When the (010) surface of La₂Cu₂O₅ in Pbam (slab thickness = 10.4 Å) is calculated with TM (remark: doubtful: it includes the strain energy of another functional's geometry), the surface energy is 0.86 J/m².

When the (110) surface of Co₂Pt₂Ni₇ in C2/m (slab thickness = 9.7 Å) is calculated with PBEsol, the surface energy is 2.81 J/m².

We ran r²SCAN on the (11-20) surface of YCu₃P₂ in P-3m1 (slab thickness = 5.9 Å) and found that its surface energy is 1.21 J/m².

When the (101) surface of D1a WNi₄ (slab thickness = 11.9 Å) is calculated with SevenNet-l3i5 (machine-learned potential), the surface energy is 2.67 J/m².

When the (110) surface of TiMo₂Al in F-43m (slab thickness = 11.0 Å) is calculated with HSE06 (remark: doubtful: it includes the strain energy of another functional's geometry), the surface energy is 2.29 J/m².

When the (001) surface of CoAl12 in Im-3 (3.7 Å film) is calculated with MACE-MPA-0 (machine-learned potential), the surface energy is 1.03 J/m².

When the (110) surface of LiSb₃O₄Cl₂ in Amm2 (slab thickness = 7.5 Å) is calculated with PBEsol+D3 (remark: doubtful: it includes the strain energy of another functional's geometry), the surface energy is 0.86 J/m².

We ran SevenNet-l3i5 (machine-learned potential) on the (110) surface of Co2ZnSi in P4/mmm (7.6 Å film) and found that its surface energy is 1.52 J/m².

When the (110) surface of Hf₄MnFe₃ in P4/mmm (slab thickness = 11.0 Å) is calculated with BEEF-vdW (remark: doubtful: it includes the strain energy of another functional's geometry), the surface energy is 2.36 J/m².

We ran PBEsol on the (100) surface of Fe₃Al₄ in I4/mmm (slab thickness = 5.9 Å) and found that its surface energy is 2.41 J/m².

When the (11-20) surface of CaPdCuGa in R3m (slab thickness = 8.6 Å) is calculated with HSE06 (remark: doubtful: it includes the strain energy of another functional's geometry), the surface energy is 1.06 J/m².

When the (10-10) surface of HfNb₂C₃ in P-3m1 (slab thickness = 11.0 Å) is calculated with r2SCAN+SOC, the surface energy is 3.66 J/m².

We ran HSE06 on the (001) surface of TiNb₂Ru₆Al₃ in Immm (slab thickness = 6.5 Å) (remark: doubtful: it includes the strain energy of another functional's geometry) and found that its surface energy is 2.94 J/m².

When the (001) surface of BaTiO₃ in C2/m (slab thickness = 12.1 Å) is calculated with optPBE-vdW (remark: doubtful: it includes the strain energy of another functional's geometry), the surface energy is 0.76 J/m².

When the (110) surface of AuO in I41/a (9.6 Å film) is calculated with r²SCAN, the surface energy is 0.93 J/m².

When the (010) surface of BaZnGa in Pnma (slab thickness = 7.3 Å) is calculated with PET-MAD-S 1.6 (machine-learned potential), the surface energy is 0.64 J/m².

We ran PET-OMAD-S (machine-learned potential) on the (101) surface of Nb₅Ga₃ in I4/mcm (slab thickness = 11.3 Å) and found that its surface energy is 2.14 J/m².

When the (100) surface of Ir3Rh in I4/mmm (7.6 Å film) is calculated with PBEsol, the surface energy is 3.27 J/m².

When the (100) surface of Ti₃B₄ in Immm (slab thickness = 4.5 Å) is calculated with PBEsol, the surface energy is 3.79 J/m².

When the (10-10) surface of Sr₆RhGa₂ in P-62m (slab thickness = 15.3 Å) is calculated with HSE06 (remark: doubtful: it includes the strain energy of another functional's geometry), the surface energy is 0.50 J/m².

We ran HISS+SOC on the (100) surface of Cs₂HfCl₄Br₂ in C2/m (slab thickness = 12.7 Å) (remark: doubtful: it includes the strain energy of another functional's geometry) and found that its surface energy is 0.08 J/m².

When the (10-10) surface of FeAl₆Si₂ in P-62m (slab thickness = 11.5 Å) is calculated with MACE-MPA-0 (machine-learned potential), the surface energy is 0.90 J/m².

When the (101) surface of ScPd5Zn4 in P4/mmm (9.3 Å film) is calculated with r2SCAN+SOC (remark: doubtful: it includes the strain energy of another functional's geometry), the surface energy is 1.58 J/m².

We ran r2SCAN+rVV10 on the (11-20) surface of KMnSbI6 in P312 (11.3 Å film) (remark: doubtful: it includes the strain energy of another functional's geometry) and found that its surface energy is 0.21 J/m².